Task: estimate the a photovoltaic cell's simulation (drift-diffusion, with HSE06's gap and AMSET on r2SCAN's bands) result for ClI2Sb (space group P-1) (light: 405, lifetime: 1, gap: HSE06, bands: semilocal).
Answer: cell efficiency under the laser at 405 nm 61.3 %, open-circuit voltage under the laser at 405 nm 2.12 V, short-circuit current per watt under the laser at 405 nm 326 mA/W and fill factor under the laser at 405 nm 89 %

Q: What does a photovoltaic cell's simulation (drift-diffusion, with HSE06's gap and AMSET on r2SCAN's bands) give for RaAu2S2 (space group I41/amd) (light: 405, lifetime: 1, gap: HSE06, bands: semilocal)?
A: The cell efficiency under the laser at 405 nm is 53.6 %, the open-circuit voltage under the laser at 405 nm is 2.13 V, the short-circuit current per watt under the laser at 405 nm is 312 mA/W and the fill factor under the laser at 405 nm is 81 %.

Q: What does a photovoltaic cell's simulation (drift-diffusion, with HSE06's gap and AMSET on r2SCAN's bands) give for Ag2O2Sr (space group I41/amd) (light: 405, lifetime: 1, gap: HSE06, bands: semilocal)?
A: The cell efficiency under the laser at 405 nm is 3.6 %, the open-circuit voltage under the laser at 405 nm is 1.96 V, the short-circuit current per watt under the laser at 405 nm is 39 mA/W and the fill factor under the laser at 405 nm is 47 %.